Computed values

When CuCo3Pt2 in P2/m is calculated with EAM (force field), the isotropic shear modulus μ (Hill approximation) is 54.61 GPa, the Young's modulus (Voigt–Reuss–Hill average) is 149.6 GPa, the Voigt-Reuss-Hill Poisson ratio ν_VRH is 0.370, the longitudinal wave speed cL in a polycrystal is 4.306 km s⁻¹, the polycrystalline shear wave velocity is 1.957 km s⁻¹ and the ΘD (elastic) is 285.0 K. When Cs3RbPb4Br12 in Pm is calculated with MACE-MPA-0 (machine-learned potential), the isotropic shear modulus μ (Hill approximation) is 5.36 GPa, the Young's modulus (Voigt–Reuss–Hill average) is 13.91 GPa, the max. Γ phonon freq. (computed cell) is 157.2 cm⁻¹, the formation energy referenced to the Pnma phases of CsPbBr3 and RbPbBr3 is 0.276 meV per atom, the Voigt-Reuss-Hill Poisson ratio ν_VRH is 0.298 and the longitudinal wave speed cL in a polycrystal is 1.992 km s⁻¹. We ran MACE-MPA-0 (machine-learned potential) on TiIr in Cmcm and found that its isotropic shear modulus μ (Hill approximation) is 81.57 GPa, its Young's modulus (Voigt–Reuss–Hill average) is 218.9 GPa, its ΔE relative to Cmmm is -5.09 meV per atom, its Voigt-Reuss-Hill Poisson ratio ν_VRH is 0.342, its longitudinal wave speed cL in a polycrystal is 5.046 km s⁻¹ and its polycrystalline shear wave velocity is 2.473 km s⁻¹. We ran PBEsol on Ag2SiTe3 in P21/c and found that its isotropic shear modulus μ (Hill approximation) is 13.03 GPa, its Young's modulus (Voigt–Reuss–Hill average) is 34.59 GPa, its Voigt-Reuss-Hill Poisson ratio ν_VRH is 0.327, its longitudinal wave speed cL in a polycrystal is 2.855 km s⁻¹ and its polycrystalline shear wave velocity is 1.448 km s⁻¹. When Ti8Mg3Cd in C2/m is calculated with PET-MAD-S 1.6 (machine-learned potential), the isotropic shear modulus μ (Hill approximation) is 34.11 GPa, the Young's modulus (Voigt–Reuss–Hill average) is 89.49 GPa, the max. Γ phonon freq. (computed cell) is 323.4 cm⁻¹, the formation energy referenced to the I4/mmm phases of Ti2Mg and Ti2Cd is -15.56 meV per atom, the Voigt-Reuss-Hill Poisson ratio ν_VRH is 0.312 and the longitudinal wave speed cL in a polycrystal is 5.434 km s⁻¹. When As2SSe2 in R-3m is calculated with rVV10, the isotropic shear modulus μ (Hill approximation) is 26.34 GPa, the Young's modulus (Voigt–Reuss–Hill average) is 65.63 GPa, the C11 is 113.8 GPa, the C12 is 26.78 GPa and the C13 is 23.82 GPa. We ran EAM (force field) on ZrTiMoCu in F-43m and found that its isotropic shear modulus μ (Hill approximation) is 47.12 GPa, its Young's modulus (Voigt–Reuss–Hill average) is 126.3 GPa, its C11 is 165.8 GPa, its C12 is 114.3 GPa, its C44 is 70.56 GPa and its Voigt-Reuss-Hill Poisson ratio ν_VRH is 0.340. When Ba3CaS4 in P4/mmm is calculated with PBEsol, the isotropic shear modulus μ (Hill approximation) is 27.50 GPa, the Young's modulus (Voigt–Reuss–Hill average) is 69.34 GPa, the C11 is 82.48 GPa, the C12 is 43.83 GPa and the C13 is 18.36 GPa.